Computed values

Q: What does WC give for BeCdO2 in P-4m2 (remark: doubtful: it includes the strain energy of another functional's geometry)?
A: The energy relative to the Pmn21 phase is 74.76 meV/atom.